DFT results

## CsSr₂AtO₆ (R3)
r2SCAN meta-GGA results
m* of holes parallel to the (001) plane: 6.8 m_0
hole effective mass along c: 25 m_0

## Mg₂In₂Bi₃ (P1̄)
r2SCAN+rVV10 results
mean Mg Bader volume: 8.2 Å3
mean In Bader volume: 29.0 Å3
mean Bi Bader volume: 43.1 Å3

## Sr₂La₄Mg₂RuO₁₂ (I4/mmm)
r2SCAN meta-GGA results
2p orbital population per O atom (occupied states): 5.0
occupied O 2p band centre relative to E_F: -2.83 eV

## Sr2Ir2Al (Immm)
r2SCAN meta-GGA results
real relative permittivity (n² − k²) at 633 nm: -0.34
ε″(633 nm): 16

## BiICl₄ (C2/c)
r2SCAN+rVV10 results
hole eff. mass (9° from [101]): 1.8 m_0
effective hole mass parallel to b: 2.6 m_0
hole eff. mass (15° from [101̄]): 5.7 m_0

## MgMnPa₂O₈ (C2)
r2SCAN meta-GGA results
3d orbital population per Mn atom (occupied states): 4.8
occupied Mn 3d band center relative to the valence band maximum: -3.02 eV
6d orbital population per Pa atom (occupied states): 1.5
occupied Pa 6d band center relative to the valence band maximum: -3.49 eV
5f orbital population per Pa atom (occupied states): 1.4
occupied Pa 5f band center relative to the valence band maximum: -1.97 eV

## YPd6As4 (P-6m2)
r2SCAN meta-GGA results
4p orbital population per As atom (occupied states): 3.6
occupied As 4p band centre relative to E_F: -4.46 eV

## KNaTeCl₆ (P312)
r2SCAN+rVV10 shifted to the HSE06 gap results
ordinary refractive index at 589 nm: 2.01
index of refraction for c-polarized light (589 nm): 1.99